Computed values

Crystal & Case & Theory & Remark & Shortest bond length P-In [Å] & Longest bond length P-In [Å] & Bond length P-F (to the adsorbate) [Å] \\
\hline
clean InP(110) slab & surface P atom (bonded to 3 In, and to F of the adsorbate; 0.4 Å below the adsorbate-free surface's top heavy atom) beside reacted XeF2 (split into Xe (with no bond to the surface), F (on P) and F (on In)), adsorbed at an areal density of 0.68/nm² & r2SCAN+rVV10 & other products may be lower & 2.56 & 2.64 & 1.62 \\